{"compound": "the gas-phase reaction Al(N(CH3)2)2Cl → AlH(N(CH3)2)Cl + CH3NCH2", "method": "rev-vdW-DF2//PBE0-D3(BJ)", "remark": "not checked against measurements", "heat of reaction, ΔH, at 298 K [kJ mol⁻¹]": 152.2}
{"compound": "reaction Ta(N(CH3)2)2(NH)* → Ta(N(CH3)2)2* + NH* on N-terminated ε-TaN(10-11)", "method": "harmonic transition-state theory on RPBE//rev-vdW-DF2", "remark": "the saddle has no imaginary mode on a rigid slab; the barrier may be too low, as DFT didn't follow the whole path", "log₁₀ of the forward rate constant kf (s⁻¹) at 200 °C": 0.0, "log₁₀ of the forward rate constant kf (s⁻¹) at 300 °C": 2.3, "log₁₀ of the forward rate constant kf (s⁻¹) at 400 °C": 3.9, "log10 of the reverse reaction rate per site in s⁻¹ at unit coverages and 300 °C": 5.5}
{"compound": "the gas-phase reaction SiMe3(NC4H8) + H2O → SiMe2(NC4H8)(OH) + CH4", "system": "NC4H8: pyrrolidino", "method": "transition-state theory on ωB97M-V//PBE0-D3(BJ)", "remark": "not checked against measurements; the barrier from the reactants' complex may be much higher", "base-10 logarithm of the per-molecule reaction rate in s⁻¹ at 200 °C and p(co-reactant) = 100 Pa": -18.6, "base-10 logarithm of the per-molecule reaction rate in s⁻¹ at 300 °C and p(co-reactant) = 100 Pa": -15.0, "base-10 logarithm of the per-molecule reaction rate in s⁻¹ at 400 °C and p(co-reactant) = 100 Pa": -12.5}
{"compound": "bare amorphous Al2O3 substrate", "system": "surface Al atom (bonded to 4 O, and to O of the adsorbate; 2.4 Å below the adsorbate-free surface's top heavy atom) beside intact adsorbed H2O, adsorbate coverage of 0.90 per nm²", "method": "r²SCAN+rVV10", "remark": "one small patch, and a learned potential made the glass; at best metastable, as a reacted form is lower", "smallest bond length d(Al–O) [Å]": 1.79, "largest bond length d(Al–O) [Å]": 1.90, "aluminum–oxygen bond distance to the adsorbate [Å]": 1.99}
{"compound": "4-atom manganese nucleus on α-cristobalite SiO2(101) bearing 4.9 single (non-geminal) silanols per nm²", "system": "unreacted adsorbed state", "method": "r²SCAN+rVV10", "remark": "this method missed its lab check; rests on an intact structure that is metastable against reacting with the surface; its magnetic state differs between methods", "energy of the heaped or upright form less the flat-lying form [eV]": -0.85}
{"compound": "isolated Mo adatom at the A step of stepped Ru(0001) (square microfacet)", "method": "transition-state theory on PBEsol", "remark": "the same calculation in r2SCAN+rVV10 missed its lab check on barriers; the prefactor is assumed, and may be tenfold off", "single-path rate of adatom descent at the step via atomic exchange at 25 °C [s⁻¹]": 430000, "single-path rate of adatom descent at the step via atomic exchange at 100 °C [s⁻¹]": 1e+07, "single-path rate of adatom descent at the step via atomic exchange at 250 °C [s⁻¹]": 3.7e+08, "single-path rate of adatom descent at the step via atomic exchange at 400 °C [s⁻¹]": 2.8e+09}
{"compound": "homogeneous gas reaction WCl6 + SiCl3 → WCl5 + SiCl4 (abstraction route)", "method": "PBE0-D3(BJ)//ωB97X-D3(BJ)", "remark": "the same calculation in ωB97M-V missed its lab check on transition metals' reaction enthalpies; strong spin-orbit coupling is left out", "reaction enthalpy ΔHr (298 K) [kJ mol⁻¹]": -227.2}
{"compound": "beta-Si3N4", "space_group": "P63/m", "system": "Al on Si's site next to C on Si's site, charge 0, spin 1/2, about C1 symmetry, nucleus: N with 2 Si at 1.72 Å, with the most spin", "method": "r²SCAN on HSE06 geometries", "remark": "in a test radical the isotropic part was over 25% off the all-electron value", "a_iso(¹⁴N) [MHz]": 46.3, "axial part b of the ¹⁴N hyperfine interaction (A∥ = a_iso + 2b) [MHz]": 35.4}
{"compound": "ZB gallium monoarsenide", "system": "K at the Ga position (K_Ga), 1E20 defects/cm3 of charge -2, K relaxes away from the ideal site, phonon scattering by carriers not included", "method": "HSE06 (partly with r²SCAN force constants) + T-matrix and Boltzmann transport", "remark": "the same calculation in r2SCAN missed its lab check on dopants that give free carriers; the defect's scattering is probably a little low; from a small supercell, whose images affect the defect strongly; rough, as an atom is too loosely held to be harmonic", "average defect scattering rate of 0.5 THz phonons from the force-constant difference alone [ns⁻¹]": 0.23, "average defect scattering rate of 1 THz phonons from the force-constant difference alone [ns⁻¹]": 45, "average defect scattering rate of 1.5 THz phonons from the force-constant difference alone [ns⁻¹]": 54, "average defect scattering rate of 2 THz phonons from the force-constant difference alone [ns⁻¹]": 100, "average defect scattering rate of 3 THz phonons from the force-constant difference alone [ns⁻¹]": 78, "average defect scattering rate of 4 THz phonons from the force-constant difference alone [ns⁻¹]": 32}
{"compound": "In-Ga-Zn oxide (amorphous, 3:2:1 metal atomic ratio)", "system": "O atom (bonded to 2 In, 1 Ga and 1 Zn; 3.96 Å from the defect) at an O vacancy holding one H (charge +1; as H on metal; the missing O was bonded to 2 In and 1 Zn; nearest metals In at 1.9 Å, Zn at 2.3 Å, In at 2.6 Å, Ga at 2.9 Å and Ga at 3.3 Å)", "method": "LAK on r²SCAN geometries", "remark": "such values missed their lab check; a learned potential made the glass; includes a lasting rearrangement of the glass", "nuclear quadrupole coupling constant C_Q of ¹⁷O [MHz]": 0.98}
{"compound": "SiCl3 adsorbed on Si/Ti-terminated C54-TiSi2(131) (axes a < b < c)", "method": "rev-vdW-DF2", "remark": "some starts fell apart, so it may be short-lived", "Bader charge on the adsorbate (net) [e]": -0.81, "Δφ on adsorption at 1.11 nm² per adsorbate [eV]": 0.51, "highest harmonic vibrational frequency of the adsorbate [cm^-1]": 496}
{"compound": "aqueous-phase scission of the indium–nitrogen bond in InCl2(H2O)-NH2 (a molecular model for InN) by the OH⁻ ion", "system": "extra explicit H2O: 3, etchant: 1 mol/L, reaction type: hydrolysis", "method": "r²SCAN-D4/SMD//B3LYP-D4", "remark": "this method missed its lab check; the change with temperature is unreliable; the metal has fewer neighbors than in many solids, so may react far more easily than its film; the metal may hold too few waters; ωB97M-V's barriers on metals are below measured ones", "log10 of the pseudo-first-order Eyring rate constant per bond in s⁻¹ at 80 °C and 1 mol/L etchant": 6.6}